First-principles data

Within rev-vdW-DF2, CH3CH2CHC adsorbed on the Ir(211) surface is found to have an adsorbate net charge from Bader charge analysis of -0.31 e, a work function change upon adsorption at one adsorbate per 1.09 nm² of -0.58 eV and a highest harmonic wavenumber of the adsorbate of 3022 cm^-1.
SiMeCl3 adsorbed on bare Ru(0001) (coverage 0.99 per nm², intact) was studied in r2SCAN+rVV10 (remark: at best metastable, as a reacted form is lower in r2SCAN+rVV10), where its Q_Bader(adsorbate), net equals -0.01 e and its change in work function on adsorption (ΔΦ) equals -0.99 eV.
CrO2Cl2 adsorbed on hydroxylated α-Al2O3(0001), with 15.3 bridging OH per nm² (coverage 0.73 per nm², intact) was studied in r2SCAN+rVV10 (remark: the gap nearly closes, so it's sensitive to the cell and method), where its Q_Bader(adsorbate), net equals -0.11 e and its vacuum level shift ΔE_vac due to adsorption equals 0.16 eV.
Within r2SCAN+rVV10, TiI4 on the (101) face of low-cristobalite SiO2 bearing 4.9 single silanol groups per nm² (associative (non-dissociative) adsorption at 0.61 nm⁻²) is found to have a Q_Bader(adsorbate), net of 0.05 e and a vacuum level shift ΔE_vac due to adsorption of 0.27 eV.
Within r2SCAN+rVV10, H adatom on clean Mo(110) (adsorbate surface density 0.89 × 10¹⁸ m⁻²) is found to have a Q_Bader(adsorbate), net of -0.50 e, a change in work function on adsorption (ΔΦ) of 0.00 eV and an absolute net spin population of the adsorbate from Hirshfeld analysis of 0.00 Bohr magnetons.
Within r2SCAN+rVV10, Si(OEt)4 adsorbed on TiN(111), with a full layer of O in the places of the next N (coverage 0.68 per nm², intact) (remark: an idealized termination; a bond of the surface opens) is found to have a Q_Bader(adsorbate), net of 0.18 e and a change in work function on adsorption (ΔΦ) of -1.92 eV.
cyclo-C(O)CCHCH2CCHCHCH2 adsorbed on Rh(211) was studied in rev-vdW-DF2, where its adsorbate net charge from Bader charge analysis equals -0.76 e, its work function change upon adsorption at one adsorbate per 1.07 nm² equals -0.92 eV and its highest harmonic wavenumber of the adsorbate equals 3067 cm^-1.
SiMe3(NMe2) adsorbed on diamond(100)-(2×1), with one H on each dimer atom (associative (non-dissociative) adsorption at 0.99 nm⁻²) was studied in r2SCAN+rVV10, where its Q_Bader(adsorbate), net equals -0.01 e and its vacuum level shift ΔE_vac due to adsorption equals -0.12 eV.
Within r2SCAN+rVV10, SF4 adsorbed on bare CoSi2(111), ending in a Si-Co-Si trilayer (coverage 0.91 per nm², intact) (remark: at best metastable, as a reacted form is lower in r2SCAN+rVV10) is found to have a Q_Bader(adsorbate), net of -0.08 e and a change in work function on adsorption (ΔΦ) of 0.18 eV.